Simulation summary

With DD-PBE0 on HSE06 geometries, we obtain for a vacancy of O next to a vacancy of O in monoclinic HfO2 in P21/c (charge -1, spin 1/2, on the O site with 4 Hf at a mean 2.20 Å and the O site with 4 Hf at a mean 2.20 Å, about Ci symmetry) a net spin on all the Hf atoms of 0.74 electrons and a net spin on all the O atoms of 0.26 electrons.

With DD-PBE0 on HSE06 geometries, we obtain for the point defect O_C in 4H-carborundum (4H polytype, charge +1, spin 1/2, on the hexagonal site of C, about Cs symmetry, nucleus: Si with 4 C at 1.88 to 1.89 Å, 3.09 Å from the atom with the most spin, mean of 2 alike) (remark: the isotropic part lacks core polarization) an isotropic ²⁹Si hyperfine coupling a of -32.2 MHz and an axial ²⁹Si hyperfine coupling b (A∥ = a + 2b) of -1.19 MHz.

Calculations on the Li–Ba pair (neutral atoms, isolated) (lowest electronic state found, head-on collision, vs. center-of-mass energy) with scalar-relativistic CCSD(T) (remark: not checked against measurements) yield a distance of closest approach (at 3000 eV) of 0.2106 Å.

With scalar-relativistic Hartree-Fock, we obtain for the Cd–Re pair (neutral atoms, isolated) (lowest electronic state found, relative to the separated-atom limit) (remark: not checked against measurements) an interaction energy (0.4 Å apart) of 8024.5 eV, an interaction energy (0.45 Å apart) of 5540.4 eV, an interaction energy (0.5 Å apart) of 3936.3 eV, an interaction energy (0.6 Å apart) of 2143.7 eV, an interaction energy (0.7 Å apart) of 1231.4 eV and an interaction energy (0.8 Å apart) of 722.0 eV.

With ωB97M-V//ωB97X-D3(BJ), we obtain for gaseous MgH(tBu) (name: (tert-butyl)hydridomagnesium) (remark: not checked against measurements) a vertical ionization energy of 7.94 eV, an adiabatic ionization energy of 7.24 eV, an adiabatic electron affinity of 0.15 eV and an anion vertical detachment energy of 0.62 eV.

With PBEsol, we obtain for rutile TiO2 with 1 Ti replaced by Si in a supercell of 8 formula units (P-1 phase under (101) epitaxial strain to match IrO2) (remark: not checked against measurements) a lowest zone-center optical phonon (24-atom cell, no LO-TO splitting) of 71 cm-1 and a highest zone-center optical phonon (24-atom cell, no LO-TO splitting) of 814 cm-1.

With transition-state theory on optB88-vdW//r²SCAN+rVV10, we obtain for the reaction [C2H5S]* + HfCp(NMe2)3 → NMe2* + [C2H5S]Hf(C5H5)(NMe2)2 (HfCp(NMe2)3 = (cyclopentadienyl)tris(dimethylamido)hafnium) at a full inhibitor layer of ethanethiol (bound by EtSH → C2H5S* + ½ H2; 6.1 per nm²) on bare Cu(111) (1.48 nm² cell, gas at 10 Pa) (remark: not checked against measurements; a higher saddle may lie on the way; a surface atom is drawn up, over an unknown barrier; an inhibitor lifts off the surface, over an unknown barrier; an unconfirmed saddle; with estimated vibrations) a Arrhenius activation energy of the reaction from the adsorbed state (250 °C) of 2.22 eV, a log10 of the rate constant of the reaction from the adsorbed state in s⁻¹ (250 °C) of -11.6, a log10 of the reverse rate constant in s⁻¹ (250 °C) of 11.7 and a log10 of the reaction probability per collision (250 °C) of -24.9.

With transition-state theory on r²SCAN+rVV10 with PBEsol's prefactor, we obtain for isolated Cu_ad on Ti(0001) (biaxial tension, ε = 1.5%) (remark: not checked against measurements; only a scale, as the barrier is under 3 kT) a rate per path of hopping in the easiest direction (25 °C) of 3.1e+11 s⁻¹, a rate per path of hopping in the easiest direction (100 °C) of 4.5e+11 s⁻¹, a rate per path of hopping in the easiest direction (250 °C) of 6.9e+11 s⁻¹ and a rate per path of hopping in the easiest direction (400 °C) of 8.8e+11 s⁻¹.

Calculations on an In atom (neighbours O at 2.04, 2.05, 2.16, 2.33, 2.40 and 2.56 Å; nearest metal Ga at 2.96 Å; 2.49 Å from the defect) at interstitial H (charge 0; as H on metal; nearest metals Zn at 1.7 Å, In at 2.3 Å, In at 2.5 Å, In at 3.1 Å and Zn at 3.2 Å) in In-Ga-Zn oxide (amorphous, 5:1:6 metal atomic ratio) with r2SCAN (remark: a learned potential made the glass; the structure isn't a minimum in HSE06; this form is never the stable one in HSE06) yield a net s spin on the atom (in its PAW sphere) of -0.003 electrons, a net p spin on the atom (in its PAW sphere) of -0.003 electrons and a net d spin on the atom (in its PAW sphere) of 0.000 electrons.

Calculations on the point defect C_W in 2H-tungsten(IV) selenide in P6_3/mmc, hexagonal with r²SCAN+rVV10 with HSE06 band edges yield a zero phonon line (electron capture at charge 0) of 0.80 eV, a relaxation energy (electron capture at charge 0) of 0.07 eV and an emission width at 300 K (electron capture at charge 0) of 0.14 eV.

With rev-vdW-DF2//r²SCAN+rVV10, we obtain for the reaction Ru(tmm)(CO)3 → C7H5O3Ru* + H* (by C-H scission; Ru(tmm)(CO)3 = tricarbonyl(trimethylenemethane)ruthenium) at a full inhibitor layer of trimethoxy(propyl)silane (bound by Si(nPr)(OMe)3 → SiC6H15O3* + ½ H2; 1.8 per nm²) on bare Pt(111) (1.67 nm² cell) (remark: not checked against measurements; an unconfirmed saddle) a transition-state energy (relative to the separated reactants) of 1.23 eV, an activation barrier (from the adsorbed state) of 1.68 eV and a shift of the transition-state energy by the inhibitor (inhibited less uninhibited surface, each at its best site) of 3.55 eV.

With RPBE//rev-vdW-DF2, we obtain for Hf(HBr)NBr3 on the mixed hafnium/nitrogen-terminated HfN (100) surface (remark: the same calculation in rev-vdW-DF2 missed its lab check; the program warned about an electronic state) a formation energy (against Hf(s), HBr(g), NH3(g) and H2(g)) of -6.90 eV.

Calculations on one molybdenum atom on an unsupported, defect-free monolayer of 1T-SnS2 with HSE06+rVV10 on r²SCAN+rVV10 geometries (remark: not checked against measurements; a trap on the path costs more to leave; assumes that the spin changes freely) yield a barrier to pass through the sheet from where it lands of 1.25 eV.

With ωB97M-V//ωB97X-D3(BJ), we obtain for the gas-phase protolysis NiCp2 + CH3OH → Ni(CH3O)Cp + CpH (remark: this method missed its lab check on transition metals' reaction enthalpies) a reaction enthalpy at 298 K of 96.6 kJ/mol, a Gibbs energy of reaction at 100 °C and 1 bar of 80.2 kJ/mol, a Gibbs energy of reaction at 200 °C and 1 bar of 76.5 kJ/mol, a Gibbs energy of reaction at 300 °C and 1 bar of 72.9 kJ/mol and a Gibbs energy of reaction at 400 °C and 1 bar of 69.5 kJ/mol.

Calculations on the splitting of adsorbed H2 into 2 adsorbed hydrogen atoms on the iridium (111) surface carrying 1.9 CH2CHCH2 species per square nanometer (A = 1.03 nm²) with r²SCAN+rVV10//rev-vdW-DF2 (remark: the same calculation in rev-vdW-DF2 missed its lab check on clean surfaces' barriers; the saddle is mainly another motion than the bond's breaking) yield an activation barrier from the adsorbed reactant of 0.08 eV, a reverse activation barrier from the separately adsorbed products of 1.09 eV and an energy of the transition state relative to the gas-phase reactant of -0.01 eV.

With transition-state theory on r²SCAN+rVV10, we obtain for the reaction SiHCl3(g) → SiCl3* + H* (dissociative adsorption) at two top atoms that surface each other across a trough (bare Si and bare Si) on otherwise H-covered Si(110) (1.25 nm² cell) (remark: this method missed its lab check on barriers) a log10 of the rate of crossing the barrier in s⁻¹ (from the gas at 1 Torr, per free site, 400 °C) of 2.3, a log10 of the rate of crossing the barrier in s⁻¹ (from the gas at 1 Torr, per free site, 600 °C) of 2.3, a log10 of the rate of crossing the barrier in s⁻¹ (from the gas at 1 Torr, per free site, 800 °C) of 2.4, a log10 of the rate of crossing the barrier in s⁻¹ (from the gas at 1 Torr, per free site, 1000 °C) of 2.4, a log10 of the rate constant of crossing the barrier in s⁻¹ (from the adsorbed state, 400 °C) of 11.1 and a log10 of the rate constant of crossing the barrier in s⁻¹ (from the adsorbed state, 600 °C) of 11.5.